First-principles data

crystal, space group, system, method, remark, result
reduced-density amorphous InGaZnO4 (ρ = 5.53 g cm⁻³), -, "O atom (bonded to 4 In; 2.54 Å from the defect) at interstitial H (charge -1; as a hydroxyl; nearest metals In at 2.5 Å, Ga at 2.6 Å, In at 2.8 Å, In at 2.8 Å and Zn at 2.9 Å)", HSE06 on r2SCAN geometries, "such values missed their lab check; a learned potential made the glass; it may ionize in a larger cell; metals trap two of the electrons, and in HSE06 such forms are almost never as stable as charge +1", ¹⁷O C_Q -1.63 MHz
gaseous MoCl2(NMe2), -, name: dichloro(dimethylamido)molybdenum, ωB97M-V without VV10//ωB97X-D3(BJ), -, dipole moment 4.57 D
Si, -, "substitutional arsenic atom, q = +1, defect density 1×10²⁰ cm⁻³, RTA at 300 K, without phonon-carrier scattering", r2SCAN + T-matrix and Boltzmann transport, this method missed its lab check on dopants that give free carriers, frequency below which phonons contribute 50% of κ_L 1.8 THz; phonon MFP at 50% thermal conductivity accumulation 1100 nm
Al substituting for Ni at the Σ5 (210)[001] symmetric tilt grain boundary in CsCl-type NiAl, -, 1.36 solute atoms per nm², r2SCAN, not checked against measurements, "ΔE_seg, most stable site, referenced to the like site in bulk NiAl (negative for binding) -1.10 eV"
GaAs, F-43m, "ordered substitutional alloy with P occupying 1/4 of the As sites, charge-neutral Ga4As3P cell with P-43m symmetry, sheared on the (111) plane in the [11-2] direction, remaining stresses relaxed to zero", r2SCAN, -, strain normal to the shear plane at 42% shear strain -1.5 %; strain normal to the shear plane at 45.5% shear strain -1.8 %; strain normal to the shear plane at 49% shear strain -2.1 %
gaseous HfI⁻, -, "triplet, anion of: hafnium monoiodide", ωB97X-D3(BJ), -, distance between the hafnium and iodine atoms 2.803 Å
isolated H⁰–Bi⁰ atom pair, -, "head-on approach along the lowest potential curve found, at the stated c.m. energy", scalar-relativistic Hartree-Fock, not checked against measurements, classical turning point at 300 eV 0.3911 Å; classical turning point at 1000 eV 0.2321 Å; classical turning point at 3000 eV 0.1349 Å
gaseous InH2Cl, -, name: chlorodihydridoindium, CCSD(T)//ωB97X-D3(BJ), not checked against measurements, ionization energy without geometry relaxation 10.77 eV; AIE 10.21 eV; vertical electron affinity 0.45 eV; electron affinity (adiabatic) 1.05 eV; anion vertical electron detachment energy (VEDE) 1.93 eV